Calculated properties

a mean-field microkinetic model on RPBE//rev-vdW-DF2 (worse than guessing on published processes) run on AB-type Ir-on-Ir(100) thermal ALD (A = Ir(acac)3, B = B2H6), doses: 10 Pa for 2 s then 100 Pa for 10 s, with 5 s purges, acac: acetylacetonate (remark: this model missed its lab check; the model has no sink for the precursor's carbon, so any that stays limits growth; saturation is unsure, as dense layers rebuild the surface; no growth of Ir, with solid B favoured; that may be false, as this functional puts deposition too far uphill) finished: net Ir gain per ALD cycle at a substrate temperature of 100 °C = 0.00 atoms/nm², net Ir gain per ALD cycle at a substrate temperature of 200 °C = 0.00 atoms/nm², net Ir gain per ALD cycle at a substrate temperature of 300 °C = 0.00 atoms/nm², net Ir gain per ALD cycle at a substrate temperature of 400 °C = 0.00 atoms/nm²